Compound, Space group, Functional, Plasma energy ħω_p [eV], Fermi velocity vF (rms) [×10⁵ m/s], ρλ [×10⁻¹⁶ Ω m²], Lowest Drude plasma frequency [eV], Largest principal value of ωp [eV], ρλ product along the best axis [×10⁻¹⁶ Ω m²]
BaTaRuAs2, I-4m2, DFT-r2SCAN, 2.94, 3.62, 22.0, 1.17, 3.51, 15.8